Calculated properties

vdW-DF2 run on Cr(CO)6 on Ir(111) with one fcc-hollow O per four surface Ir atoms in a (2×2) arrangement, coverage 0.98 per nm², reacted: split into CrC4O4 (on Ir), CO2 (with O from the surface, unbound) and CO (on Ir), 2 Cr-C bonds opened (remark: not checked against measurements; other products may be lower) finished: reactive adsorption energy from the gas (negative if exothermic) = -1.92 eV